We ran PBE0-D3(BJ) on gaseous Pt(EtCp)Me3 and found that its shortest Pt-C distance (centre to ligand) is 2.051 Å, its longest Pt-C distance (centre to ligand) is 2.328 Å, its intrinsic atomic orbital charge on the central Pt is 1.02 e and its Bader charge on the central Pt is 0.53 e.
When gaseous Pt(CO)2(CNMe)⁺ (doublet, cation of: dicarbonyl(methyl isocyanide)platinum) is calculated with ωB97X-D3(BJ), the shortest Pt-C distance (center to ligand) is 1.970 Å, the longest Pt-C distance (center to ligand) is 2.018 Å, the smallest C-Pt-C angle is 98 degrees and the largest C-Pt-C angle is 164 degrees.
When gaseous Pt(MeCp)(CH3)3 is calculated with PBE0-D3(BJ), the shortest Pt-C distance (centre to ligand) is 2.052 Å, the longest Pt-C distance (centre to ligand) is 2.33 Å, the intrinsic atomic orbital charge on the central Pt is 1.02 e and the Bader charge on the central Pt is 0.53 e.
When gaseous Pt(MeCp)Me3⁺ (doublet, cation of: trimethyl(methylcyclopentadienyl)platinum) is calculated with ωB97X-D3(BJ), the shortest Pt-C distance (center to ligand) is 2.036 Å, the longest Pt-C distance (center to ligand) is 2.382 Å, the smallest C-Pt-C angle is 83 degrees, the largest C-Pt-C angle is 91 degrees, the smallest C-Pt-MeCp angle is 118 degrees and the largest C-Pt-MeCp angle is 132 degrees.